First-principles data

Task: estimate the harmonic transition-state theory on r2SCAN+rVV10//rev-vdW-DF2 result for acetylacetonate transfer from adsorbed Zn(acac) to the Ru(0001) surface to leave a bare Zn adatom (acac: acetylacetonate) (remark: the same calculation in rev-vdW-DF2 missed its lab check on barriers; the saddle has no imaginary mode on a rigid slab).
Answer: log10 k_fwd (s⁻¹) at 200 °C 8.1, log10 k_fwd (s⁻¹) at 300 °C 8.9, log10 k_fwd (s⁻¹) at 400 °C 9.5 and log10 kb (s⁻¹ per site, unit coverages) at 300 °C 9.1

Task: estimate the harmonic transition-state theory on rev-vdW-DF2 result for N(CH3)2* dissociation to CH3NCH2* + H* over the Ru/Si-terminated CsCl-type RuSi(110) slab (remark: this method missed its lab check on barriers).
Answer: log10 k_fwd (s⁻¹) at 200 °C 6.3, log10 k_fwd (s⁻¹) at 300 °C 7.4, log10 k_fwd (s⁻¹) at 400 °C 8.2 and log10 kb (s⁻¹ per site, unit coverages) at 300 °C 7.6

Q: What does harmonic transition-state theory on RPBE//rev-vdW-DF2 give for scission of SiI2CH3* into SiICH3* and I* on the (011) face of PtSi terminated by Si (axes b < a < c) (remark: no saddle, as the path falls straight to the products)?
A: The log10 k_fwd (s⁻¹) at 200 °C is 7.1, the log10 k_fwd (s⁻¹) at 300 °C is 8.0, the log10 k_fwd (s⁻¹) at 400 °C is 8.7 and the log10 kb (s⁻¹ per site, unit coverages) at 300 °C is 5.8.

Task: estimate the harmonic transition-state theory on r2SCAN+rVV10//rev-vdW-DF2 result for the reaction CH2CH* + O* → C2H2* + OH* on Ir(211) (remark: the same calculation in rev-vdW-DF2 missed its lab check on barriers).
Answer: log10(kf/s⁻¹) at 200 °C, per site at unit coverages -7.4, log10(kf/s⁻¹) at 300 °C, per site at unit coverages -3.9, log10(kf/s⁻¹) at 400 °C, per site at unit coverages -1.4 and log10 kb (s⁻¹ per site, unit coverages) at 300 °C -6.0